an isolated pair of neutral Si and Sn atoms, lowest electronic state found, relative to the separate atoms by scalar-relativistic ωB97M-V (remark: not checked against measurements; the basis may hold a barely bound electron too tightly) -> energy relative to the separated atoms at R = 0.45 Å 1772.5 eV
isolated neutral P–Cr atom pair, zero of energy at infinitely separated atoms, lowest electronic state obtained by scalar-relativistic r2SCAN (remark: not checked against measurements) -> energy relative to the separated atoms at R = 0.5 Å 761.9 eV, energy relative to the separated atoms at R = 0.6 Å 450.5 eV, energy relative to the separated atoms at R = 0.7 Å 282.5 eV, energy relative to the separated atoms at R = 0.8 Å 173.0 eV, energy relative to the separated atoms at R = 0.9 Å 103.9 eV, energy relative to the separated atoms at R = 1 Å 63.55 eV
an isolated pair of neutral Mg and Mo atoms, lowest electronic state found, relative to the separate atoms by scalar-relativistic MP2 (remark: not checked against measurements) -> energy relative to the separated atoms at R = 1.3 Å 29.13 eV, energy relative to the separated atoms at R = 1.4 Å 19.91 eV, energy relative to the separated atoms at R = 1.5 Å 14.05 eV, energy relative to the separated atoms at R = 1.6 Å 10.29 eV, energy relative to the separated atoms at R = 2 Å 2.676 eV, energy relative to the separated atoms at R = 2.2 Å 1.038 eV
isolated neutral Cs–Lu atom pair, zero of energy at infinitely separated atoms, lowest electronic state obtained by scalar-relativistic CCSD(T) (remark: not checked against measurements) -> energy relative to the separated atoms at R = 2 Å 9.062 eV, energy relative to the separated atoms at R = 2.4 Å 2.468 eV, energy relative to the separated atoms at R = 2.6 Å 1.256 eV, energy relative to the separated atoms at R = 2.8 Å 0.589 eV, energy relative to the separated atoms at R = 3 Å 0.213 eV, energy relative to the separated atoms at R = 3.25 Å -0.017 eV
isolated neutral Tc–Pt atom pair, zero of energy at infinitely separated atoms, lowest electronic state obtained by scalar-relativistic LDA (remark: not checked against measurements; lacks spin-orbit coupling, which matters here) -> energy relative to the separated atoms at R = 1.8 Å -1.154 eV, energy relative to the separated atoms at R = 2 Å -4.706 eV, energy relative to the separated atoms at R = 2.2 Å -5.607 eV
an isolated pair of neutral S and Mn atoms, lowest electronic state found, relative to the separate atoms by scalar-relativistic ωB97M-V (remark: not checked against measurements) -> energy relative to the separated atoms at R = 1.8 Å -1.845 eV
an isolated pair of neutral N and Cr atoms, lowest electronic state found, relative to the separate atoms by scalar-relativistic MP2 (remark: not checked against measurements) -> energy relative to the separated atoms at R = 0.1 Å 12036.3 eV, energy relative to the separated atoms at R = 0.125 Å 8406.1 eV, energy relative to the separated atoms at R = 0.15 Å 6143.9 eV, energy relative to the separated atoms at R = 0.2 Å 3540.8 eV, energy relative to the separated atoms at R = 0.25 Å 2190.9 eV, energy relative to the separated atoms at R = 0.3 Å 1441.2 eV
an isolated pair of neutral Cl and Au atoms, lowest electronic state found, relative to the separate atoms by scalar-relativistic MP2 (remark: not checked against measurements; less sure, as one determinant describes the pair poorly) -> energy relative to the separated atoms at R = 0.7 Å 624.6 eV
isolated neutral F–Ca atom pair, zero of energy at infinitely separated atoms, lowest electronic state obtained by scalar-relativistic ωB97M-V (remark: not checked against measurements) -> energy relative to the separated atoms at R = 0.9 Å 50.01 eV, energy relative to the separated atoms at R = 1 Å 30.83 eV, energy relative to the separated atoms at R = 1.1 Å 18.85 eV, energy relative to the separated atoms at R = 1.2 Å 10.64 eV, energy relative to the separated atoms at R = 1.3 Å 4.793 eV, energy relative to the separated atoms at R = 1.4 Å 0.716 eV
an isolated pair of neutral Sr and Pt atoms, lowest electronic state found, relative to the separate atoms by scalar-relativistic PBE0 (remark: not checked against measurements) -> energy relative to the separated atoms at R = 0.8 Å 639.7 eV, energy relative to the separated atoms at R = 0.9 Å 387.7 eV, energy relative to the separated atoms at R = 1 Å 237.1 eV
isolated neutral Mn–Tl atom pair, zero of energy at infinitely separated atoms, lowest electronic state obtained by scalar-relativistic PBE0 (remark: not checked against measurements; lacks spin-orbit coupling, which matters here) -> energy relative to the separated atoms at R = 1 Å 182.4 eV, energy relative to the separated atoms at R = 1.1 Å 120.5 eV, energy relative to the separated atoms at R = 1.2 Å 81.06 eV, energy relative to the separated atoms at R = 1.3 Å 54.77 eV, energy relative to the separated atoms at R = 1.4 Å 37.16 eV, energy relative to the separated atoms at R = 1.5 Å 24.87 eV
isolated neutral Na–Mn atom pair, zero of energy at infinitely separated atoms, lowest electronic state obtained by scalar-relativistic CCSD(T) (remark: not checked against measurements) -> energy relative to the separated atoms at R = 2 Å 2.330 eV, energy relative to the separated atoms at R = 2.2 Å 1.274 eV, energy relative to the separated atoms at R = 2.4 Å 0.607 eV, energy relative to the separated atoms at R = 2.6 Å 0.207 eV, energy relative to the separated atoms at R = 2.8 Å -0.015 eV